Simulation summary

We ran RPA@r2SCAN on Sc2HfN3 [P-3m1] and found that its enthalpy of formation is -2.04 eV per atom.
We ran optB86b-vdW on monoclinic Ga4AlInN4SbP [Cm, No. 8] (remark: doubtful: it includes the strain energy of another functional's geometry) and found that its enthalpy of formation is -0.23 eV per atom.
When tetragonal Hf2WAu [P4/mmm, No. 123] is calculated with PBEsol, the enthalpy of formation is -0.28 eV per atom.
We ran HSE06 on tetragonal Li2BaAsP [I4mm, No. 107] (remark: doubtful: it includes the strain energy of another functional's geometry) and found that its enthalpy of formation is -0.96 eV per atom.
We ran RPA@PBEsol on cubic RuCu2Al [F-43m, No. 216] (remark: doubtful: it includes the strain energy of another functional's geometry) and found that its enthalpy of formation is -0.16 eV per atom.
When tetragonal Sc2InYN4 [P4mm, No. 99] is calculated with HSE06, the enthalpy of formation is -1.43 eV per atom.
We ran r2SCAN on trigonal ZrTiNbN3 [P312, No. 149] and found that its enthalpy of formation is -1.41 eV per atom.
We ran r2SCAN+rVV10 on trigonal SnHfS2Se2 [P3m1, No. 156] and found that its enthalpy of formation is -1.11 eV per atom.
When tetragonal Ba2HfS2Se2 [I4/mmm, No. 139] is calculated with PET-OMat-S (machine-learned potential), the enthalpy of formation is -1.89 eV per atom.
We ran rVV10 on HfZrS4 [C2/c] and found that its enthalpy of formation is -1.70 eV per atom.
We ran HSE06 on monoclinic CdSbO2I [P2_1/m, No. 11] and found that its enthalpy of formation is -1.09 eV per atom.
When tetragonal WPd3In2 [P4/mmm, No. 123] is calculated with AM05, the enthalpy of formation is -0.22 eV per atom.
We ran LDA on monoclinic Au5Sn [C2, No. 5] (remark: doubtful: it includes the strain energy of another functional's geometry) and found that its enthalpy of formation is -0.04 eV per atom. In experiments on Au5Sn (ζ′, hcp, R32), the formation enthalpy is -34.8 kJ/mol.
We ran vdW-DF2 on rhombohedral Na2HgSnCl6 [R3, No. 146] and found that its enthalpy of formation is -1.42 eV per atom.
When monoclinic BeMg3SeTe2S [Cm, No. 8] is calculated with PET-OMat-S (machine-learned potential), the enthalpy of formation is -0.84 eV per atom.
We ran PET-OMAD-S (machine-learned potential) on orthorhombic Y2ZnAl [Amm2, No. 38] and found that its enthalpy of formation is -0.36 eV per atom.
We ran PBEsol on AgGa2Ge5 [Fmmm] and found that its enthalpy of formation is 0.19 eV per atom.
When tetragonal BaSr2InO [P4/mmm, No. 123] is calculated with revTPSS, the enthalpy of formation is -1.29 eV per atom.
We ran LDA on monoclinic HfZrPt2S8 [C2/m, No. 12] (remark: doubtful: it includes the strain energy of another functional's geometry) and found that its enthalpy of formation is -1.11 eV per atom.
When rhombohedral In6AlP6Sb [R3m, No. 160] is calculated with r2SCAN, the enthalpy of formation is -0.36 eV per atom.
We ran HSE06 on orthorhombic TaMo [Cmme, No. 67] and found that its enthalpy of formation is -0.08 eV per atom.
When monoclinic TaGa2F8 [C2/m, No. 12] is calculated with rVV10, the enthalpy of formation is -2.68 eV per atom.
When WMoN [P2/m] is calculated with PBEsol, the enthalpy of formation is -0.31 eV per atom.
When tetragonal Cd2GeSe4 [I-4, No. 82] is calculated with WC, the enthalpy of formation is -0.43 eV per atom.
We ran PBEsol on cubic Ni4In5Sn3 [P-43m, No. 215] and found that its enthalpy of formation is -0.21 eV per atom.
We ran r2SCAN on tetragonal YTiRu2 [P4/mmm, No. 123] and found that its enthalpy of formation is -0.52 eV per atom.
We ran HSE06 on orthorhombic HfZr2VN4 [Pmmm, No. 47] (remark: doubtful: it includes the strain energy of another functional's geometry) and found that its enthalpy of formation is -1.71 eV per atom.
We ran PBEsol on hexagonal Hf2CSb [P6_3/mmc, No. 194] and found that its enthalpy of formation is -0.82 eV per atom.
We ran r2SCAN on triclinic Bi4Al3GaO12 [P-1, No. 2] and found that its enthalpy of formation is -2.09 eV per atom.
We ran HSE06 on Mn6SiGe2 [P-62m] (remark: doubtful) and found that its enthalpy of formation is -0.06 eV per atom.
When monoclinic KMgCuSe2 [P2/c, No. 13] is calculated with rev-vdW-DF2 (remark: doubtful: it includes the strain energy of another functional's geometry), the enthalpy of formation is -0.93 eV per atom.
When rhombohedral GaAl6P4As3 [R3m, No. 160] is calculated with SCAN (remark: doubtful: it includes the strain energy of another functional's geometry), the enthalpy of formation is -0.64 eV per atom.